First-principles data

Calculations on Xe (P63/mmc) with sX-LDA yield a theoretical bandgap of 6.83 eV. Experiment gives Xe (solid) a band gap of 9.3 eV (direct).
Calculations on YRhIn2 (Cmcm) (biaxial ε_∥ = +1.6%, (100) plane) with r²SCAN+SOC yield a volume per atom of 21.8 A^3/atom.
Calculations on InAl2P3 (Immm) (on the lattice of GaAl2P3) with HSE03 (remark: without LO-TO splitting) yield a maximum zone-center phonon frequency (no LO-TO splitting) of 376 cm-1.
With GGA-PBEsol, we obtain for Ni2Cu2InSn (I4mm) an elastic stiffness c33 of 179.6 GPa, an elastic stiffness c44 of 49.29 GPa, a Hill-averaged Poisson ratio of 0.369, a polycrystalline longitudinal elastic wave velocity v_l of 4.488 km/s, a transverse wave speed c_T in a polycrystalline solid of 2.044 km/s and a Debye characteristic temperature from elastic data of 281.8 K.
With EAM (force field), we obtain for CuAl4 (R-3m) an incompressibility of 86 GPa.
Calculations on Ga3PAsSb (Cm) (on the lattice of Al3PAsSb) with evGW0@r²SCAN yield a theoretical bandgap of 1.34 eV.
With r2SCAN meta-GGA, we obtain for Sr4SSe3 (P4/mmm) a hole eff. mass (directional harmonic avg.) of 0.496 m_e.
Calculations on CdSn4Te5 (I4/mmm) with HSEsol yield a N(E) within ~0.2 eV of E_F of 0.062 states/eV per atom.